CsBrI2 in R-3m; GGA-PBEsol (remark: without LO-TO splitting); ω_max(Γ) 150 1/cm
TiNi5 in Cmmm, -3% uniaxial strain along [001], other dimensions held; MEAM (force field) (remark: without LO-TO splitting); ω_max(Γ) 363 1/cm